Computed values

We ran LDA on PBEsol geometries on randomly distributed substitutional Ru on Cu sites in tetragonal copper dialuminide (space group I4/mcm) (36% of Cu sites, equivalent to 11.9 per 100 total lattice sites) and found that its density of states at the Fermi level is 0.43 states/(eV atom).
When one Al atom on a perfect, vacancy-free 1T-ZrS2 ML sheet (freestanding) is calculated with RPBE on r2SCAN+rVV10 geometries (remark: the same calculation in r2SCAN+rVV10 missed its lab check), the binding strength at the deepest site, measured from the isolated atom (positive if bound) is 2.27 eV.
We ran transition-state theory with Eckart tunneling on PBE0-D3(BJ)//ωB97X-D3(BJ) on the gas-phase protolysis MgCp2 + N2H4 → Mg(NH2NH)Cp + CpH (remark: the same calculation in ωB97M-V missed its lab check on rates) and found that its log10 of the bimolecular rate constant in cm³/(molecule·s) at 100 °C (high-pressure limit) is -22.6, its log10 of the bimolecular rate constant in cm³/(molecule·s) at 200 °C (high-pressure limit) is -20.7, its log10 of the bimolecular rate constant in cm³/(molecule·s) at 300 °C (high-pressure limit) is -19.4 and its log10 of the bimolecular rate constant in cm³/(molecule·s) at 400 °C (high-pressure limit) is -18.4.
When the La-Sc pair (La_Hf–Sc_Hf) in baddeleyite-type hafnia (charge -1, spin 1/2, about C1 symmetry, nucleus: Hf with 7 O at 2.02 to 2.30 Å, 3.82 Å from the atom with the most spin) is calculated with HSE06 (remark: this charge is never the stable one), the spin density integrated over the atom's Voronoi cell is 0.003 electrons, the site-projected net spin of p character (PAW sphere) is 0.001 electrons and the d-orbital spin population in the atom's PAW sphere is 0.002 electrons.